First-principles data

1. ThAl4C4 (space group I4/m), (130) surface: r2SCAN+rVV10 ionization potential 4.29 eV
2. (0001)-oriented α-aluminum(III) oxide surface (space group R-3c): DFT-r2SCAN ionization potential 6.63 eV
3. (11-20)-oriented Bi3DyO6 surface (space group R-3): DFT-r2SCAN (remark: 4f levels left out) ionization potential 4.97 eV
4. Tl2Si4O9 (space group C2), (001) surface: r2SCAN+rVV10 ionization potential 5.53 eV